harmonic transition-state theory on rev-vdW-DF2 predicts that the loss of one H atom from adsorbed C2H2 to the Rh(100) surface, leaving CHC* and H* (remark: this method missed its lab check on barriers) has a log10 of the forward rate constant in s⁻¹ (200 °C) of 6.3, a log10 of the forward rate constant in s⁻¹ (300 °C) of 7.5, a log10 of the forward rate constant in s⁻¹ (400 °C) of 8.4, a log10 of the backward rate constant in s⁻¹ (300 °C, per site at unit coverages) of 6.8 and a log10 of the reaction probability per collision from the gas (300 °C) of 0.0.

harmonic transition-state theory on optB88-vdW//rev-vdW-DF2 gives the reaction CH3N(CH3)CH2CHN(CH3)CH3* → CH3N(CH3)CH2CH* + N(CH3)2* on Al-terminated NiAl(100) (remark: the same calculation in rev-vdW-DF2 missed its lab check on barriers) a log10 of the forward rate constant in s⁻¹ (200 °C) of 7.3, a log10 of the forward rate constant in s⁻¹ (300 °C) of 8.5, a log10 of the forward rate constant in s⁻¹ (400 °C) of 9.3 and a log10 of the backward rate constant in s⁻¹ (300 °C, per site at unit coverages) of -6.1.

harmonic transition-state theory on r2SCAN+rVV10//rev-vdW-DF2 gives the reaction Ru(Me-amd)* → Ru* + Me-amd* on Al/Ru-terminated RuAl(110) (Me-amd: N,N'-dimethylacetamidinate) (remark: the same calculation in rev-vdW-DF2 missed its lab check on barriers; the slab's lower magnetic state isn't used) a log10 of the forward rate constant in s⁻¹ (200 °C) of 3.5, a log10 of the forward rate constant in s⁻¹ (300 °C) of 4.8, a log10 of the forward rate constant in s⁻¹ (400 °C) of 5.8 and a log10 of the backward rate constant in s⁻¹ (300 °C, per site at unit coverages) of 8.0.

harmonic transition-state theory on optB88-vdW//rev-vdW-DF2 predicts that the reaction AlCpI2* → AlCpI* + I* on Al/Cu-terminated θ-CuAl2(101) (remark: the same calculation in rev-vdW-DF2 missed its lab check on barriers) has a log10 of the forward rate constant in s⁻¹ (200 °C) of 12.5, a log10 of the forward rate constant in s⁻¹ (300 °C) of 12.5, a log10 of the forward rate constant in s⁻¹ (400 °C) of 12.5 and a log10 of the reaction probability per collision from the gas (300 °C) of 0.0.

harmonic transition-state theory on rev-vdW-DF2 predicts that the reaction NiCl2* → NiCl* + Cl* on Ni/Si-terminated NiSi(111) precovered with 2.6 H per nm² (1.16 nm² cell) (remark: this method missed its lab check on clean surfaces' barriers; the layer rearranges into a higher form than its reference, and a lower one may exist; it may split as it lands) has a log10 of the forward rate constant in s⁻¹ (200 °C) of 7.0, a log10 of the forward rate constant in s⁻¹ (300 °C) of 8.0 and a log10 of the forward rate constant in s⁻¹ (400 °C) of 8.6.

harmonic transition-state theory on rev-vdW-DF2 gives the decomposition of SiH2Cl2* to SiH2Cl* + Cl* over silicon-terminated Mo3Si(110) with preadsorbed fluorine (14.8 atoms/nm²) (cell cross-section 1.35 nm^2) (remark: this method missed its lab check on clean surfaces' barriers; the surface itself rearranges; the layer rearranges into a lower form than its reference; it may split as it lands; the layer has a lower arrangement that the search missed; counts from the reactant's rearranged layer; the top may be too high, as its layer is in a higher form than the reactant's; may include a further rebuilding of the surface) a log10 of the forward rate constant in s⁻¹ (200 °C) of -13.1, a log10 of the forward rate constant in s⁻¹ (300 °C) of -8.8 and a log10 of the forward rate constant in s⁻¹ (400 °C) of -5.8.

harmonic transition-state theory on optB88-vdW//rev-vdW-DF2 predicts that CH3OH* dissociating to CH2OH* + H* on Ru(0001) at 1.9 chd/nm² (1.59 nm² cell, chd: 1,3-cyclohexadiene) (remark: the same calculation in rev-vdW-DF2 missed its lab check on clean surfaces' barriers) has a log10 of the forward rate constant in s⁻¹ (200 °C) of 3.9, a log10 of the forward rate constant in s⁻¹ (300 °C) of 5.3, a log10 of the forward rate constant in s⁻¹ (400 °C) of 6.3 and a log10 of the backward rate constant in s⁻¹ (300 °C, per site at unit coverages) of 5.8.

harmonic transition-state theory on optB88-vdW//rev-vdW-DF2 gives the reaction Si2Cl6* → SiCl2SiCl3* + Cl* on Si-terminated tetragonal MoSi2(112) precovered with 3.0 (Cp) per nm² (cell cross-section 1.65 nm^2) (remark: the same calculation in rev-vdW-DF2 missed its lab check on clean surfaces' barriers; the layer rearranges into a higher form than its reference, and a lower one may exist; the search may have missed a lower arrangement of the layer; may be too fast, as any rise to the separated fragments isn't counted) a log10 of the forward rate constant in s⁻¹ (200 °C) of 3.5, a log10 of the forward rate constant in s⁻¹ (300 °C) of 5.2, a log10 of the forward rate constant in s⁻¹ (400 °C) of 6.3 and a log10 of the reaction probability per collision from the gas (300 °C, if the layer doesn't block it) of -4.7.

harmonic transition-state theory on optB88-vdW//rev-vdW-DF2 predicts that the reaction CO* → C* + O* on Si-terminated HfSi(210) (axes b < c < a) (remark: the same calculation in rev-vdW-DF2 missed its lab check on barriers; the surface itself rearranges) has a log10 of the forward rate constant in s⁻¹ (200 °C) of -2.0, a log10 of the forward rate constant in s⁻¹ (300 °C) of 0.6, a log10 of the forward rate constant in s⁻¹ (400 °C) of 2.4, a log10 of the backward rate constant in s⁻¹ (300 °C, per site at unit coverages) of -9.0 and a log10 of the reaction probability per collision from the gas (300 °C) of -4.0.

harmonic transition-state theory on r2SCAN+rVV10//rev-vdW-DF2 predicts that CHCHN(a) → C2H2(a) + N(a) on CoSi2(110)-Co/Si (remark: the same calculation in rev-vdW-DF2 missed its lab check on barriers) has a log10 of the forward rate constant in s⁻¹ (200 °C) of -0.8, a log10 of the forward rate constant in s⁻¹ (300 °C) of 1.6, a log10 of the forward rate constant in s⁻¹ (400 °C) of 3.4 and a log10 of the backward rate constant in s⁻¹ (300 °C, per site at unit coverages) of 3.5.

harmonic transition-state theory on rev-vdW-DF2 predicts that the reaction Pt(Cp)* → Pt* + (Cp)* on Pt(111) (remark: this method missed its lab check on barriers) has a log10 of the forward rate constant in s⁻¹ (200 °C) of 6.5, a log10 of the forward rate constant in s⁻¹ (300 °C) of 7.3, a log10 of the forward rate constant in s⁻¹ (400 °C) of 7.8 and a log10 of the backward rate constant in s⁻¹ (300 °C, per site at unit coverages) of 9.1.

harmonic transition-state theory on rev-vdW-DF2 gives the reaction Hf(CH3O)(MeCp)2(CH3)(NH)* + H* → Hf(CH3O)(MeCp)2(NH)* + CH4* on Hf/N-terminated HfN(100) (remark: this method missed its lab check on barriers; a much lower path may exist) a log10 of the forward rate constant in s⁻¹ (200 °C, per site at unit coverages) of -9.5, a log10 of the forward rate constant in s⁻¹ (300 °C, per site at unit coverages) of -5.4, a log10 of the forward rate constant in s⁻¹ (400 °C, per site at unit coverages) of -2.6 and a log10 of the backward rate constant in s⁻¹ (300 °C, per site at unit coverages) of -13.3.